PBEsol predicts that NiPdSi (Amm2) has a near-Fermi-level density of states (DOS, window half-width ≈ 0.4 eV) of 0.268 states/eV per atom.
PBEsol gives B4CoCr3FeMo (Pm) a near-Fermi-level density of states (DOS, window half-width ≈ 0.4 eV) of 0.858 states/eV per atom, a spin polarization around the Fermi energy of -6.21 % and a maximum site-projected spin moment of 1.595 μB.
PBE+D3(BJ) gives Ta substituting for W (site 1 of 2) in W2MoReS8 (Pmm2) (1 in 4) a near-Fermi-level density of states (DOS, window half-width ≈ 0.4 eV) of 0.131 states/eV per atom.
GFN1-xTB (tight binding) predicts that a neutral Ti vacancy in Ti2Pt3Se10 (P-3m1) (45-atom cell) has a near-Fermi-level density of states (DOS, window half-width ≈ 0.4 eV) of 0.682 states/eV per atom.
PBE+D3(BJ) predicts that Sb_S (site 4 of 4) in MoNbS8W2 (P-6m2) (3.12% Sb-doped) has a near-Fermi-level density of states (DOS, window half-width ≈ 0.4 eV) of 0.169 states/eV per atom.
WC predicts that AlCMo2 MAX phase has a near-Fermi-level density of states (DOS, window half-width ≈ 0.4 eV) of 0.574 states/eV per atom.
PBEsol predicts that Fe_Co (12-fold site) in B6Co21Mn2 (Fm-3m) (1 out of 21) (remark: doubtful) has a near-Fermi-level density of states (DOS, window half-width ≈ 0.4 eV) of 1.173 states/eV per atom, a spin polarization around the Fermi energy of -23.39 % and a net spin magnetic moment per cell of 26.3 μB.
rev-vdW-DF2 predicts that Bi_Hf in HfS2Se2W (P3m1) (1 out of 4) has a near-Fermi-level density of states (DOS, window half-width ≈ 0.4 eV) of 0.223 states/eV per atom.
PBEsol predicts that Au substituting for Co (site 1 of 4) in Fe3Co4Ni5 (Pmm2) (12.5% Au) has a near-Fermi-level density of states (DOS, window half-width ≈ 0.4 eV) of 0.864 states/eV per atom, a spin polarization around the Fermi energy of -49.33 %, a net spin magnetic moment per cell of 33.52 μB and a maximum site-projected spin moment of 2.809 μB.
PBE gives Sb_Si (3-fold site) in CGeSi2 (R3m) (25% Sb-doped) a near-Fermi-level density of states (DOS, window half-width ≈ 0.4 eV) of 0.250 states/eV per atom.
PBEsol predicts that neutral Ga_i in Al11Ga (Amm2) (36-atom supercell) has a near-Fermi-level density of states (DOS, window half-width ≈ 0.4 eV) of 0.406 states/eV per atom.
r²SCAN predicts that Ge5Sn3 (R3m) has a near-Fermi-level density of states (DOS, window half-width ≈ 0.4 eV) of 0.063 states/eV per atom.
PBE+D3(BJ) predicts that neutral Va_W in NbSe4W (P-6m2) (24-atom supercell) has a near-Fermi-level density of states (DOS, window half-width ≈ 0.4 eV) of 0.720 states/eV per atom.
LDA gives a neutral O interstitial in AuIn2 (P4/nmm) (24-atom cell) a near-Fermi-level density of states (DOS, window half-width ≈ 0.4 eV) of 0.366 states/eV per atom.
PBEsol gives Cu_Al (6-fold site) in Al2Co2Ga (P3m1) (1 out of 12) a near-Fermi-level density of states (DOS, window half-width ≈ 0.4 eV) of 0.747 states/eV per atom.
PBE+D3(BJ) predicts that BaZrTe6 (Amm2) has a near-Fermi-level density of states (DOS, window half-width ≈ 0.4 eV) of 0.386 states/eV per atom.
LDA predicts that neutral Si_Co in Co3NiSi8 (Pm-3m) (24-atom supercell) has a near-Fermi-level density of states (DOS, window half-width ≈ 0.4 eV) of 0.239 states/eV per atom.
PBE gives neutral Va_Sr in PSnSr (P4/nmm) (24-atom supercell) (remark: doubtful: the average over energy may be far from the value at the Fermi level itself, and can even change the other way) a near-Fermi-level density of states (DOS, window half-width ≈ 0.4 eV) of 0.308 states/eV per atom.
vdW-DF-cx predicts that Ge2Pd3PtSi2 (Pm) has a near-Fermi-level density of states (DOS, window half-width ≈ 0.4 eV) of 0.255 states/eV per atom.
PBEsol gives Au_Co (site 2 of 4) in Co7Fe (P4/mmm) (14.3% Au-doped) a near-Fermi-level density of states (DOS, window half-width ≈ 0.4 eV) of 1.189 states/eV per atom, a spin polarization around the Fermi energy of -62.01 %, a net spin magnetic moment per cell of 12.23 μB and a maximum site-projected spin moment of 2.424 μB.
PBE predicts that NbSi8Ta2Ti4V (Cmmm) has a near-Fermi-level density of states (DOS, window half-width ≈ 0.4 eV) of 0.555 states/eV per atom, a Hill shear modulus of 73.34 GPa, a VRH Young's modulus of 189.2 GPa, a highest zone-center phonon frequency of the computed cell of 401.6 cm-1 and a mixing energy relative to Ti2TaVSi4 and Ti2TaNbSi4 in the Pmm2 structure of 2.349 meV/atom.
r2SCAN+rVV10 gives PbO-type iron monotelluride a near-Fermi-level density of states (DOS, window half-width ≈ 0.4 eV) of 0.637 states/eV per atom, a spin polarization around the Fermi energy of 1.77 % and a maximum site-projected spin moment of 2.714 μB. Experimentally, it has an ordered moment of 2.3 μB (for Fe, approximate).
PBE gives a neutral Nb-on-Al antisite (next to 8 Al, 3 Nb and 1 Ta) in TaNbAl6 (C2/m) (24-atom cell) a near-Fermi-level density of states (DOS, window half-width ≈ 0.4 eV) of 0.326 states/eV per atom.
optB88-vdW predicts that neutral Va_S (site 7 of 7) in NbS7SeW3 (Pm) (24-atom supercell) has a near-Fermi-level density of states (DOS, window half-width ≈ 0.4 eV) of 0.212 states/eV per atom.
revTPSS predicts that NiAs-type nickel bismuthide has a near-Fermi-level density of states (DOS, window half-width ≈ 0.4 eV) of 0.627 states/eV per atom.
PBEsol gives BaCaSb4 (Pm) a near-Fermi-level density of states (DOS, window half-width ≈ 0.4 eV) of 0.291 states/eV per atom.
r²SCAN gives PtSi2Zr (Pmma) a near-Fermi-level density of states (DOS, window half-width ≈ 0.4 eV) of 0.481 states/eV per atom.
PW91 predicts that Al4PdZn (I222) ((100) biaxial strain, ε∥ = -1.2%) has a near-Fermi-level density of states (DOS, window half-width ≈ 0.4 eV) of 0.349 states/eV per atom.
PBE gives As substituting for Te (site 1 of 3) in a sheet of Hf2ZrSe3Te3 (11.1% As) a near-Fermi-level density of states (DOS, window half-width ≈ 0.4 eV) of 0.189 states/eV per atom.
PBE predicts that neutral Va_In in CInZr2 MAX phase (P6_3/mmc) (32-atom supercell) has a near-Fermi-level density of states (DOS, window half-width ≈ 0.4 eV) of 0.419 states/eV per atom.
r²SCAN predicts that B_C (site 2 of 2) in C3NZr4 (R-3m) (1 out of 12) has a near-Fermi-level density of states (DOS, window half-width ≈ 0.4 eV) of 0.158 states/eV per atom.
PBEsol gives CN2TaW2 (Cm) a near-Fermi-level density of states (DOS, window half-width ≈ 0.4 eV) of 0.278 states/eV per atom.